We ran r²SCAN on CoNiAl2 (space group P4/mmm) and found that its V/N is 11.7 Å³ per atom.
When CaPdPb (space group P-62m, no. 189) is calculated with PBE, the enthalpy of formation is -0.62 eV atom⁻¹.
When CuHgSbTeSe₂ (space group Cmc2₁, no. 36) is calculated with HSE06, the theoretical band gap is 0.19 eV.
When NaIO₄ (space group P2₁/c, no. 14) is calculated with HSE06, the enthalpy of formation is -0.53 eV atom⁻¹. As measured, NaIO4 (I41/a) has a formation enthalpy of -429.3 kJ/mol (298.15 K).
When LiNbN₂ (space group P2₁/m, no. 11) is calculated with r²SCANh, the theoretical minimum direct band gap is 2.36 eV and the ρ_calc is 5.08 g/cm^3.
When rutile MgF₂ is calculated with r²SCAN, the ρ_calc is 3.18 g/cm^3, the energy relative to the most stable decomposition products is -3803 meV per atom and the E_coh is 4.99 eV atom⁻¹. In the lab, it shows a density of 3.13 g/cm³ (293 K) and a cohesive energy of 352 kcal/mol.
We ran PBE on Hf₄TaAu₅ (space group P4/n, no. 85) and found that its ρ_calc is 16.21 g/cm^3, its E_coh is 5.37 eV atom⁻¹ and its electronic density of states at the Fermi level N(EF) is 0.47 per eV per atom.
We ran r²SCAN+U on FeVO₃(OH) (space group P2₁/c, no. 14) and found that its maximum on-site magnetic moment is 3.89 μB, its spontaneous magnetization is 0.00 T and its energy of the lowest non-ferromagnetic order relative to the ferromagnetic state is -75 meV per magnetic atom.
We ran r²SCAN+rVV10 on Ba₃TiS₅ (space group P6₃/mcm, no. 193) and found that its enthalpy of formation is -2.07 eV atom⁻¹.
When FeCo₃NiAl₃ (space group R-3m, no. 166) is calculated with r²SCAN, the ρ_calc is 6.72 g/cm^3, the energy relative to the most stable decomposition products is 23 meV per atom, the E_coh is 4.76 eV atom⁻¹ and the electronic density of states at the Fermi level N(EF) is 0.19 per eV per atom.
When BaCa₂Br₆ (space group I-42m, no. 121) is calculated with r²SCAN+rVV10, the ρ_calc is 3.48 g/cm^3, the energy relative to the most stable decomposition products is 101 meV per atom and the E_coh is 4.01 eV atom⁻¹.
When TiIrSi (space group P-62m, no. 189) is calculated with r²SCAN, the ρ_calc is 10.29 g/cm^3, the energy relative to the most stable decomposition products is 28 meV per atom, the E_coh is 6.53 eV atom⁻¹ and the electronic density of states at the Fermi level N(EF) is 0.63 per eV per atom.
We ran rev-vdW-DF2 on PbLuCuSe₃ (space group Cmcm, no. 63) and found that its total magnetic moment per atom is 0.00 Bohr magnetons per atom.
We ran r²SCAN+rVV10 on Bi₂Se₂S (space group Pnma, no. 62) and found that its ρ_calc is 7.33 g/cm^3, its energy relative to the most stable decomposition products is 13 meV per atom and its E_coh is 3.15 eV atom⁻¹.
When MnNbSbO6 (space group P-421m) is calculated with r²SCAN+U, the enthalpy of formation is -2.29 eV atom⁻¹.
We ran HSE06 on Te₂Cl (space group C2/m, no. 12) and found that its theoretical band gap is 1.14 eV.